crystal	system	theory	Mo–C separation at the saddle point for the bond that breaks [Å]	lower bound on ν_imag of the transition state [cm⁻¹]	zero-point correction to the activation energy measured from the separated reactants [eV]
Si(110) covered by a monolayer of hydrogen (one atom bound to each uppermost Si)	reaction Mo(CO)6 → Mo(CO)5* + CO, 1.25 nm² cell	r²SCAN+rVV10	3.15	71	-0.03